First-principles data

Formula, Space group, Case, Functional, Remark, Result
amorphous In-Ga-Zn-O (In:Ga:Zn = 5:1:6), -, "O atom (bonded to 4 In; 2.29 Å from the defect) at an O vacancy (charge +2; the missing O was bonded to 4 In; nearest metals In at 1.8 Å, In at 2.2 Å, In at 2.2 Å, In at 2.8 Å and In at 3.6 Å)", LAK on r2SCAN geometries, "such values missed their lab check; a learned potential made the glass; includes a lasting rearrangement of the glass; the sign means little, as η is near 1", C_Q(¹⁷O) 1.75 MHz
reaction Al(C2H5)(acac)* → Al(acac)* + C2H5* on Al/Sc-terminated Al3Sc(111), -, acac: acetylacetonate, harmonic transition-state theory on optB88-vdW//rev-vdW-DF2, the same calculation in rev-vdW-DF2 missed its lab check on barriers, "log10 of the forward rate constant in s⁻¹ at 200 °C 2.0; log10 of the forward rate constant in s⁻¹ at 300 °C 4.0; log10 of the forward rate constant in s⁻¹ at 400 °C 5.4; log10(k_rev/s⁻¹) at 300 °C, per site at unit coverages 7.9"
wurtzite Al0.67Sc0.33N with Ga on 16.7% of the cation sites, -, "stress-free, one quasi-random Al24Sc16Ga8N48 cell, single domain", GGA-PBEsol, not checked against measurements, "piezoelectric constant e33 2.42 C/m2; piezoelectric constant e31 -0.72 C/m2; piezoelectric constant e15 -0.26 C/m2; e31,f piezoelectric coefficient of a substrate-clamped film -2.30 C/m2"
hafnia, No. 29, gold interstitial (Auᵢ), HSE, a lower state may be missing; the carriers may be the host's own; a further charge may be stable; this method missed its lab check, lowest thermodynamically stable charge state -1 e
P replacing one Se atom in isolated 1L puckered SnSe, -, -, r2SCAN+rVV10, depends on the cell's size; the carrier is lower when delocalised; such values missed their lab check, donor level (+/0) above Ev -0.12 eV; donor level (+/0) below Ec 1.51 eV; position of the +1/0 defect transition level relative to E_vac -4.77 eV
tetragonal (P42/nmc) ZrO2 with Ca on 6.25% of the cation sites and compensating vacancies on 3.12% of the O sites, -, "stress-free, one quasi-random Zr30Ca2O62 cell", DFT-LDA, "not checked against measurements; the cell is held, and may deform if free", mean optical dielectric constant 5.44
single Mo adatom on Cu(111) with Au in a quarter of its top layer, -, -, r2SCAN+rVV10, the added element's arrangement is assumed, "adatom–Cu bond length (shortest) at the most stable site 2.59 Å; adatom z coordinate at its ground-state site, with the clean surface's topmost atom at z = 0 1.84 Å; Bader charge in the ground-state adsorption site 0.51 e; Hirshfeld spin moment (absolute value) of the adsorbed atom at its global-minimum adsorption site 4.21 μB"
gaseous [Ti(OH)4]2, -, -, PBE0-D3(BJ), -, dipole moment μ 2.48 D; HOMO level -8.52 eV; computed energy difference between the LUMO and the HOMO 6.84 eV; ZPVE 283.7 kJ mol⁻¹; S° at T = 298 K 546 J/(mol K); wavenumber of the strongest IR-active mode in the harmonic approximation 767 cm-1